Simulation summary

Within HSE06@PBE, a thin film exposing the (001) face of LiF (lithium fluoride) (roughly 10 angstroms thick) is found to have a VBM depth below vacuum of 9.44 eV. Within GGA-PBE, a neutral Ba interstitial in ThCr2Si2-type BaRu2As2 (space group I4/mmm) (25-atom cell) is found to have a maximum atomic displacement in the host lattice of 0.904 Å. A neutral tellurium monovacancy (VTe) (6-fold site) in trigonal Ge1 Sb4 Te4 (space group No. 164) (36 atoms per supercell, pure elements as reference) was studied in GGA-PBE (remark: doubtful), where its energy of formation equals 1.76 eV. Within WC, Si3C2Ge (space group Pmm2) is found to have a DOS near E_F (about ±0.4 eV) of 0.132 states/eV per atom. C substituting for N in rock-salt HfN (space group Fm-3m) (1 in 16) was studied in GGA-PBE, where its DOS near E_F (about ±0.4 eV) equals 0.298 states/eV per atom. A (001) slab of monoclinic ordered Ge0.4Si0.6 (space group No. 12) (10.6 Å film with H-terminated surfaces) was studied in HSE06@PBE, where its EA equals 3.34 eV. The (11-20) surface of TaPbSe2 (space group P-6m2) (5.2 Å film) was studied in GGA-PBE, where its electron work function equals 4.40 eV. Within GGA-PBEsol, rhombohedral Al8 As1 P4 Sb3 (space group No. 160) is found to have a density of 3.392 g/cm^3, an avg. NN distance r_NN of 2.434 Å, a unit cell dimension a of 8.132 Å, a lattice constant c of 20.00 Å, an average distance between As and its 4 nearest neighbours of 2.475 Å and an average distance between Sb and its 4 nearest neighbours of 2.595 Å. Within r²SCAN+SOC, a neutral Nb vacancy in HfNbN2 (space group Pmma) (32-atom cell, from the pure elements) (remark: doubtful: it includes the strain energy of another functional's geometry) is found to have an energy of formation of 1.75 eV. Within rSCAN, Si substituting for P (next to 4 Ga) in Ga3AlP4 (space group P-4m2) (1 in 16) (remark: doubtful: it includes the strain energy of another functional's geometry) is found to have a substitution energy E_sub of 2.08 eV. Sulfur-site chlorine (ClS) in hexagonal S1 Te1 W1 (space group No. 187) (1 of 8 replaced) was studied in rev-vdW-DF2, where its substitution energy E_sub equals 1.38 eV. Within SevenNet-l3i5 (machine-learned potential), a neutral oxygen self-interstitial (O_i) in orthorhombic Hf1 O8 Si2 Ti1 (space group No. 65) (24 atoms per supercell, pure elements as reference) is found to have an energy of formation of 1.60 eV.